DFT results

Q: What does PBE give for PtCoSi (No. 216)?
A: The formation energy from the elements is -0.50 eV/atom.

Q: What does PET-OMAD-S (machine-learned potential) give for TiNb7N8 (No. 65)?
A: The formation energy from the elements is -1.28 eV/atom.

Task: estimate the PBE result for HfTi7Si8 (Pmmm) (remark: doubtful: it includes the strain energy of another functional's geometry).
Answer: formation energy from the elements -0.51 eV/atom

Q: What does optB86b-vdW give for ordered PtGe0.5Si0.5 (No. 11)?
A: The formation energy from the elements is -0.56 eV/atom.

Q: What does MACE-MPA-0 (machine-learned potential) give for Gd2YO2 (No. 139)?
A: The formation energy from the elements is -2.24 eV/atom.

Task: estimate the PET-OMAD-S (machine-learned potential) result for ordered CsCaCl2.5Br0.5 (No. 65).
Answer: formation energy from the elements -2.30 eV/atom

Task: estimate the optB88-vdW result for RbNaSeO4 (No. 164) (remark: doubtful: it includes the strain energy of another functional's geometry).
Answer: formation energy from the elements -1.51 eV/atom

Task: estimate the vdW-DF2 result for CaF2-type NiSi2.
Answer: formation energy from the elements -0.04 eV/atom
In the lab, NiSi2 (Fm-3m) shows a formation enthalpy of -87 kJ/mol.

Q: What does PBE+D3 give for cubic elpasolite Cs2LiLaBr6 (remark: doubtful: it includes the strain energy of another functional's geometry)?
A: The formation energy from the elements is -2.14 eV/atom.

Q: What does LDA give for β-Ga2O3 (No. 12) (remark: doubtful: it includes the strain energy of another functional's geometry)?
A: The formation energy from the elements is -2.20 eV/atom.
Experimentally, it has a formation enthalpy of -1079 kJ/mol.

Q: What does MACE-MPA-0 (machine-learned potential) give for Nb2Mo4Co7 (No. 160)?
A: The formation energy from the elements is -0.09 eV/atom.

Q: What does PBEsol give for TiSn3O8 (No. 3)?
A: The formation energy from the elements is -2.09 eV/atom.

Q: What does PET-OMat-S (machine-learned potential) give for Sn3CGe2 (P3m1)?
A: The formation energy from the elements is 0.48 eV/atom.

Task: estimate the PET-OMat-S (machine-learned potential) result for MnFe2CoNi8 (No. 25).
Answer: formation energy from the elements -0.09 eV/atom

Task: estimate the LDA result for Bi2Te3-type In2Te3 (remark: doubtful: it includes the strain energy of another functional's geometry).
Answer: formation energy from the elements -0.24 eV/atom
In the lab, In2Te3 (F-43m) shows a formation enthalpy of -47.4 kcal/mol (298 K, combustion calorimetry).

Q: What does PET-OMat-S (machine-learned potential) give for Ta2Nb4C3 (No. 164)?
A: The formation energy from the elements is -0.55 eV/atom.